Calculated properties

Crystal & Symmetry & Case & measured & Method & Remark & Static dielectric constant \\
\hline
GaAl3P2As2 & Pm & - & - & DFT-PBEsol & doubtful & 12 \\
Se & P3_121 & (0001) plane strained biaxially by +1.5% & unstrained Se (hexagonal, P3121): static permittivity = 8.5 (300 K) & PBE+D3(BJ) & doubtful & 22 \\
AlBN2 & P-4m2 & strained +2.4% in shear between [100] and [001] & - & DFT-PBEsol & - & 10 \\
fluorite CdF2 & Fm-3m & (111) plane strained biaxially by +2% & unstrained CdF2 (Fm-3m): static permittivity = 8.33 (300 K, 100 kHz to 10 MHz) & DFT-PBE & - & 10 \\